Computed values

Crystal & Symmetry & Theory & Result & experiment \\
\hline
monoclinic nickel iridium oxide (NiIr3O6) & P2/m, monoclinic & r²SCAN & density 11.07 g/cm³; energy above competing phases 147 meV/atom; cohesive energy 5.10 eV/atom; states at Fermi level 0.29 per eV per atom & - \\
monoclinic Y2Fe2Si2B & C2/m, monoclinic & r²SCAN & density 5.28 g/cm³; energy above competing phases 46 meV/atom; cohesive energy 5.30 eV/atom; states at Fermi level 0.34 per eV per atom & - \\
ZnSnAsP & I212121 & r²SCAN & density 5.04 g/cm³; energy above competing phases 5 meV/atom; cohesive energy 3.00 eV/atom & - \\
ZnZrN2 & Pna21 & r2SCAN+rVV10 & density 5.71 g/cm³; energy above competing phases 74 meV/atom; cohesive energy 5.42 eV/atom & - \\
monoclinic SrCaLaBiO6 & Pc, monoclinic & r²SCAN & density 6.37 g/cm³; energy above competing phases -24 meV/atom; cohesive energy 5.36 eV/atom & - \\
monoclinic yttrium indium selenide (YIn7Se20) & Cm, monoclinic & r2SCAN+rVV10 & density 5.25 g/cm³; energy above competing phases 83 meV/atom; cohesive energy 3.28 eV/atom & - \\
tetragonal copper titanium selenide (Cu4TiSe4) & I-42m, tetragonal & r2SCAN+rVV10 & density 5.88 g/cm³; energy above competing phases -8 meV/atom; cohesive energy 4.15 eV/atom & - \\
trigonal ScRh3Sn2 intermetallic & P-3m1, trigonal & r²SCAN & density 9.79 g/cm³; energy above competing phases 60 meV/atom; cohesive energy 5.21 eV/atom; states at Fermi level 0.63 per eV per atom & - \\
Ir2Si & Pnma & GGA-PBEsol & density 17.12 g/cm³; energy above competing phases 33 meV/atom; states at Fermi level 0.48 per eV per atom & density = 17.066 g/cm³ (X-ray) \\
orthorhombic Pb2TeCl2 & Pnma, orthorhombic & r2SCAN+rVV10 & density 6.49 g/cm³; energy above competing phases 95 meV/atom; cohesive energy 3.25 eV/atom & - \\
cubic scandium nitride & - & r²SCAN & density 4.30 g/cm³; cohesive energy 6.58 eV/atom & density = 4.2 g/cm³, cohesive energy = 6.7 eV per atom (rock-salt) \\
Y8As3S4 & C2/m & r²SCAN & density 4.95 g/cm³; energy above competing phases 21 meV/atom; cohesive energy 5.50 eV/atom; states at Fermi level 0.36 per eV per atom & - \\
monoclinic zirconium cobalt silicide (Zr3CoSi3) & C2/m, monoclinic & r²SCAN & density 6.00 g/cm³; energy above competing phases -2 meV/atom; cohesive energy 6.04 eV/atom; states at Fermi level 0.37 per eV per atom & - \\
Al2Si4O10(O2) & P-1 & r2SCAN+rVV10 & density 2.77 g/cm³; energy above competing phases 82 meV/atom; cohesive energy 6.29 eV/atom & - \\
orthorhombic bismuth selenide & Pnma, orthorhombic & r2SCAN+D4 & density 7.56 g/cm³; energy above competing phases 12 meV/atom & Bi2Se3 (hexagonal, R-3m): density = 7.5 g/cm³ (298 K) \\
monoclinic terbium dysprosium carbide (TbDyC4) & C2/m, monoclinic & r²SCAN & density 7.34 g/cm³; energy above competing phases 45 meV/atom; states at Fermi level 0.24 per eV per atom & - \\
stannite Cu2CdSiTe4 & I-42m, tetragonal & r²SCAN & density 5.78 g/cm³; energy above competing phases 10 meV/atom; cohesive energy 3.06 eV/atom & density = 5.8811 g/cm³ (tetragonal, calculated from X-ray cell) \\
Mg32Pt16AlSn15 & Fmm2 & r²SCAN & density 7.64 g/cm³; energy above competing phases 16 meV/atom; cohesive energy 3.71 eV/atom; states at Fermi level 0.17 per eV per atom & - \\
tetragonal Mg2ZrCu intermetallic & P4/nmm, tetragonal & r²SCAN & density 4.31 g/cm³; energy above competing phases 18 meV/atom; cohesive energy 3.33 eV/atom; states at Fermi level 0.37 per eV per atom & - \\
trigonal titanium gallium carbide (Ti6Ga2C) & P-3m1, trigonal & GGA-PBEsol & density 5.51 g/cm³; energy above competing phases 49 meV/atom; states at Fermi level 1.26 per eV per atom & - \\
triclinic Ag16CuIn15Te24Se8 & P1, triclinic & r2SCAN+rVV10 & density 5.94 g/cm³; energy above competing phases 20 meV/atom; cohesive energy 3.09 eV/atom; states at Fermi level 0.27 per eV per atom & - \\
orthorhombic zirconium palladium silicide (ZrPd3Si3) & Cmcm, orthorhombic & r²SCAN & density 7.79 g/cm³; energy above competing phases 7 meV/atom; cohesive energy 5.30 eV/atom; states at Fermi level 0.26 per eV per atom & - \\
Y3Au & Pnma & r²SCAN & density 6.62 g/cm³; energy above competing phases 23 meV/atom; cohesive energy 4.45 eV/atom; states at Fermi level 0.95 per eV per atom & - \\
cubic perovskite cesium calcium chloride & - & r2SCAN+rVV10 & density 3.00 g/cm³; energy above competing phases -19 meV/atom; cohesive energy 4.06 eV/atom & density = 2.9 g/cm³ \\
monoclinic titanium selenide (Ti3Se4) & C2/m, monoclinic & r²SCAN & density 5.41 g/cm³; energy above competing phases 11 meV/atom; cohesive energy 4.81 eV/atom; states at Fermi level 0.41 per eV per atom & - \\
cubic SrVO3 & Pm-3m, cubic & GGA-PBEsol & density 5.60 g/cm³; energy above competing phases -47 meV/atom; states at Fermi level 0.31 per eV per atom & - \\
trigonal calcium magnesium oxide (Ca2MgO3) & P-3m1, trigonal & r²SCAN & density 3.45 g/cm³; energy above competing phases 80 meV/atom; cohesive energy 5.46 eV/atom & - \\
Os3PtAl4 & Pmmm & r²SCAN & density 13.34 g/cm³; energy above competing phases 16 meV/atom; cohesive energy 6.21 eV/atom; states at Fermi level 0.53 per eV per atom & - \\
monoclinic Ca16AuSi7O32 & Cm, monoclinic & r²SCAN & density 3.29 g/cm³; energy above competing phases 54 meV/atom; cohesive energy 5.97 eV/atom & - \\
rhombohedral In3TeSe3 & R-3, rhombohedral & r2SCAN+rVV10 & density 5.69 g/cm³; energy above competing phases 109 meV/atom; cohesive energy 3.15 eV/atom; states at Fermi level 0.20 per eV per atom & - \\
monoclinic cobalt rhodium iridium arsenide (Co23Rh24IrAs24) & Pm, monoclinic & r²SCAN & density 10.29 g/cm³; energy above competing phases 125 meV/atom; cohesive energy 4.62 eV/atom; states at Fermi level 0.52 per eV per atom & - \\
Ni2AuAl & P4/mmm & r²SCAN & density 11.08 g/cm³; energy above competing phases 71 meV/atom; cohesive energy 4.39 eV/atom; states at Fermi level 0.50 per eV per atom & - \\